Computed values

Within PBEsol, Nb3Co3Ge2Si in P-62m is found to have a cell volume per atom of 13.5 Å³/atom.
RuF2I2 in Cmmm was studied in rVV10 (remark: not the ground state), where its crystallographic density Dx equals 6.096 g cm⁻³, its ⟨dNN⟩ equals 2.261 Å, its a-axis length equals 7.130 Å, its unit cell dimension b equals 7.521 Å, its c-axis lattice parameter equals 3.992 Å and its average nearest-neighbor distance at the 2-coordinate I site equals 2.708 Å.
Ir2SnB2 in I4/mmm was studied in HSE06 (remark: doubtful: it includes the strain energy of another functional's geometry), where its ΔEf equals -0.15 eV/atom.
ZrNb3WN5 in Imm2 was studied in WC (remark: doubtful: it includes the strain energy of another functional's geometry), where its ΔEf equals -1.11 eV/atom.